r2SCAN+rVV10 predicts that NiSe2Br (space group C2/m) has a states at the Fermi level per eV per atom of its element (Ni 3d) of 0.42, a states at the Fermi level per eV per atom of its element (Se 4p) of 0.30 and a states at the Fermi level per eV per atom of its element (Br 4p) of 0.56.
r²SCAN gives hexagonal Sn4Na9 (space group P63/mmc) a colour CIELAB (L*) of 69, a colour CIELAB (a*) of 1, a colour CIELAB (b*) of -15 and a colour CIELAB (C*) of 15.
r2SCAN+rVV10 predicts that triclinic C10H8ClN3O2 (space group P-1) has an elastic constant (C45) of -0.8 GPa, an elastic constant (C46) of 2.9 GPa and an elastic constant (C56) of -0.7 GPa.
r²SCAN predicts that Y3Al3Si (space group Imm2) has a bulk over shear modulus of 1.47, a longitudinal sound speed of 6.00 km/s, a transverse sound speed of 3.58 km/s, a mean sound speed of 3.96 km/s, a Debye temperature of 414 K and a minimum lattice thermal conductivity of 0.90 W/(m K).
r2SCAN+rVV10 gives monoclinic C9H6IN (space group P21/c) a hole mass (along b) of 0.74 m_e, a hole mass (at 4° from c) of 1.3 m_e and a hole mass (at 4° from the normal to the bc plane) of 9.6 m_e.
r²SCAN predicts that orthorhombic Rh2GeSb (space group Pmc21) has a states at the Fermi level of 0.15 per eV per atom.
r²SCAN gives orthorhombic AlW5Ta6 (space group Immm) a colour CIELAB (L*) of 80, a colour CIELAB (a*) of 1, a colour CIELAB (b*) of 5 and a colour CIELAB (C*) of 5.
r²SCAN predicts that YRh4Zn8 (space group I4/mmm) has a mean Bader charge (Y) of 1.76 e, a mean Bader charge (Rh) of -0.80 e and a mean Bader charge (Zn) of 0.18 e.
r2SCAN+rVV10 shifted to the HSE06 gap predicts that orthorhombic Ca2CsBr5 (space group Immm) has an onset of direct absorption at 1 per μm of 5.72 eV, a calculated onset above band gap of 0.52 eV, an onset of direct absorption at 10 per μm of 5.97 eV, a direct absorption at 589 nm of 0.00 per μm and an efficiency of an ideal solar cell 0.5 μm thick by direct absorption of 0.0 %.
r²SCAN predicts that ScNi3B2 (space group Imma) has a reflectance (450 nm) of 41 %, a reflectance (550 nm) of 45 %, a reflectance (633 nm) of 53 % and a reflectance (650 nm) of 55 %.
r²SCAN gives hexagonal Rh3MgB (space group P63/mmc) a mean Bader basin volume (Mg) of 5.5 Å³, a mean Bader basin volume (Rh) of 18.4 Å³ and a mean Bader basin volume (B) of 5.5 Å³.
r²SCAN predicts that orthorhombic Mo2TiSi6 (space group C222) has a mean interband ε2 from 800 to 2500 nm of 18.